Simulation summary

| formula | symmetry | case | method | remark | result |
|---|---|---|---|---|---|
| tetragonal In$_{3}$AuTi$_{4}$ | P4/mmm | - | HISS | - | electronic DOS in a window of about ±0.2 eV centered on the Fermi energy 0.574 states/eV per atom |
| tetragonal Bi$_{2}$VTi$_{4}$(1 0 0) slab | I4/mcm | 10.4 Å film | DFT (r2SCAN) | - | electronic DOS in a window of about ±0.2 eV centered on the Fermi energy 0.929 states/eV per atom |
| PdAg3 | - | (100) film, about 12 Å thick ({0001} on the underlying hexagonal axes), with Au for the outermost Ag | DFT (r2SCAN) | - | electronic DOS in a window of about ±0.2 eV centered on the Fermi energy 0.259 states/eV per atom |
| tetragonal Cd$_{2}$SrGe$_{2}$(1 0 0) slab | I4/mmm | 8.9 Å film | rev-vdW-DF2 | - | electronic DOS in a window of about ±0.2 eV centered on the Fermi energy 0.470 states/eV per atom |
| CsCl-type ZnRh | - | - | hybrid DFT (HSE06) | - | electronic DOS in a window of about ±0.2 eV centered on the Fermi energy 0.371 states/eV per atom; ⟨v$_{F}$⟩ 9.140 10⁵ m/s |
| PtIr$_{2}$Fe | - | (100) surface slab, about 8 Å thick | DFT (r2SCAN) | - | electronic DOS in a window of about ±0.2 eV centered on the Fermi energy 0.826 states/eV per atom; spin polarization near the Fermi level -9.04 %; largest local magnetic moment (spin contribution) 3.304 μ_B |
| tetragonal Al$_{2}$Ag$_{2}$Y(1 1 0) slab | P4/nmm | 8.5 Å film | DFT (r2SCAN) | - | electronic DOS in a window of about ±0.2 eV centered on the Fermi energy 0.552 states/eV per atom |
| HfTaVC2 | R3m | (11-20) surface, 7.8 Å film | DFT (r2SCAN) | - | electronic DOS in a window of about ±0.2 eV centered on the Fermi energy 0.509 states/eV per atom |
| Ge3SiC | Cm | - | DFT (PBEsol) | - | electronic DOS in a window of about ±0.2 eV centered on the Fermi energy 0.064 states/eV per atom |
| tetragonal Ga$_{2}$NiRuLa(1 0 0) slab | P4/nmm | 4.3 Å film | hybrid DFT (HSE06) | doubtful | electronic DOS in a window of about ±0.2 eV centered on the Fermi energy 0.352 states/eV per atom |
| MoSi2-type PdTi$_{2}$ | - | - | AM05 | - | electronic DOS in a window of about ±0.2 eV centered on the Fermi energy 0.649 states/eV per atom; ⟨v$_{F}$⟩ 4.074 10⁵ m/s |
| rhombohedral SnGaCu | R$\bar{3}$m | - | r2SCAN+rVV10 | - | electronic DOS in a window of about ±0.2 eV centered on the Fermi energy 0.337 states/eV per atom |